Simulation summary

When Pd2GeSi (space group P21) (-1.5% biaxial strain in the (100) plane) is calculated with PET-OMAD-S (machine-learned potential) (remark: doubtful: it relaxed to a cell whose proportions differ from the given one's by over 8%), the strain energy is 2.417 meV/atom and the average in-plane normal stress (+ tensile, − compressive) is -1.675 GPa.
We ran PET-OMAD-S (machine-learned potential) on LaY3Pt4Bi4 (space group Cm) (+2.4% biaxial strain in the (001) plane) and found that its strain energy is 13.35 meV/atom and its average in-plane normal stress (+ tensile, − compressive) is 3.377 GPa.
We ran PET-OMat-S (machine-learned potential) on CdZn3O4 (space group Cm, No. 8) (+3.6% biaxial strain in the (001) plane) and found that its strain energy is 15.20 meV/atom and its average in-plane normal stress (+ tensile, − compressive) is 4.858 GPa.
When Sn2Ge3Si3 (space group Cm) (-2% uniaxial strain along [100]) is calculated with MACE-MPA-0 (machine-learned potential), the strain energy is 3.104 meV/atom and the stress along the uniaxial loading direction (positive for tension) is -2.015 GPa.